{"formula": "cubic iron", "sg": "#229", "case": "in tension along [110], other stresses relaxed", "xc": "GGA-PBEsol", "remark": "not checked against measurements; functionals differ widely for this metal; in PBEsol an instability sets in before the peak", "engineering tensile strain at peak stress [%]": 32.5}